First-principles data

When tetragonal Ga5Pd2MgCa2 in #127 is calculated with r2SCAN meta-GGA, the dNN(Pd–Ga) is 2.58 Å, the dNN(Ca–Pd) is 2.76 Å and the dNN(Mg–Ga) is 2.92 Å.
We ran r2SCAN meta-GGA on tetragonal Pd4LaP2 in #136 and found that its number of 5d electrons per lanthanum atom in filled states is 2.1, its centre of gravity of the occupied La 5d states with respect to the Fermi energy is -3.18 eV, its number of 4f electrons per lanthanum atom in filled states is 0.2, its centre of gravity of the occupied La 4f states with respect to the Fermi energy is -2.19 eV, its number of 4d electrons per palladium atom in filled states is 9.2 and its centre of gravity of the occupied Pd 4d states with respect to the Fermi energy is -3.33 eV.
When trigonal Zn9Au4Ag2 in #164 is calculated with r2SCAN meta-GGA, the average net Bader charge per Ag atom is -0.02 e, the average net Bader charge per Au atom is -0.81 e and the average net Bader charge per Zn atom is 0.36 e.
When tetragonal AlPtNiMn in #119 is calculated with r2SCAN meta-GGA, the manganese electric field gradient (Vzz) is -0.69 ×10²¹ V/m², the quadrupole asymmetry parameter for manganese is 0.00, the magnitude of e²qQ/h at the Mn site is 5.47 MHz, the highest pure quadrupole resonance frequency of manganese is 1.64 MHz, the nickel electric field gradient (Vzz) is -2.83 ×10²¹ V/m² and the quadrupole asymmetry parameter for nickel is 0.00.
When tetragonal ZnPd2La2 in #127 is calculated with r2SCAN meta-GGA, the magnitude of e²qQ/h at the Pd site is 162 MHz, the highest pure quadrupole resonance frequency of palladium is 46.1 MHz, the zinc electric field gradient (Vzz) is 1.93 ×10²¹ V/m², the quadrupole asymmetry parameter for zinc is 0.00, the magnitude of e²qQ/h at the Zn site is 5.68 MHz and the highest pure quadrupole resonance frequency of zinc is 1.71 MHz.
When Na2Pb(BO3)2 in R-3 is calculated with r2SCAN meta-GGA, the volume is 11.3 Å³ per atom.
We ran r2SCAN meta-GGA on PrRu2Al10 in Cmcm and found that its formation energy per atom is -0.56 eV per atom.
We ran r²SCAN+U on CaV4O8 in Cm and found that its C44 is 39.0 GPa, its C55 is 41.4 GPa, its C66 is 68.6 GPa, its C15 is -25.3 GPa, its C25 is -14.8 GPa and its C35 is -16.5 GPa.
When monoclinic AlSr2S8O28 in #14 is calculated with r2SCAN meta-GGA, the Fermi-level density of states is 0.22 per eV per atom.
When triclinic C10H7ClN4 in #2 is calculated with r²SCAN+rVV10, the formation energy per atom is 0.07 eV per atom.
We ran r2SCAN meta-GGA on hexagonal GaNiHf in #190 and found that its number of 5d electrons per hafnium atom in filled states is 3.1, its centre of gravity of the occupied Hf 5d states with respect to the Fermi energy is -2.66 eV, its number of 3d electrons per nickel atom in filled states is 8.8, its centre of gravity of the occupied Ni 3d states with respect to the Fermi energy is -2.41 eV, its number of 4s electrons per gallium atom in filled states is 1.1 and its centre of gravity of the occupied Ga 4s states with respect to the Fermi energy is -7.18 eV.
We ran r²SCAN+rVV10 on C10H8CdCl2N2 in C2/c and found that its number of 2p electrons per nitrogen atom in filled states is 3.6, its band center ε_2p − E_VBM of occupied N states is -3.93 eV, its number of 1s electrons per hydrogen atom in filled states is 0.7, its band center ε_1s − E_VBM of occupied H states is -5.57 eV, its number of 4d electrons per cadmium atom in filled states is 10 and its band center ε_4d − E_VBM of occupied Cd states is -6.17 eV.
When orthorhombic LiCs2GeBr5 in #36 is calculated with HSE06 hybrid DFT, the theoretical min. direct gap is 3.65 eV and the theoretical Eg (with SOC) is 3.29 eV.
When monoclinic Zr2TeSe3 in #9 is calculated with HSE06 hybrid DFT, the theoretical min. direct gap is 0.53 eV, the theoretical Eg (with SOC) is 0.32 eV and the theoretical minimum vertical band gap in the presence of SOC is 0.32 eV.
When orthorhombic SnIn2Co in #63 is calculated with r²SCAN with spin–orbit coupling, the orbital magnetic moment of cobalt with spins along the a axis is 0.041 μ_B and the orbital magnetic moment of cobalt with spins along the b axis is 0.031 μ_B.
When tetragonal BeAg2SiS4 in #82 is calculated with r2SCAN meta-GGA, the electron mass m* in the basal (ab) plane is 0.27 m_0 and the effective electron mass in the c direction is 0.29 m_0.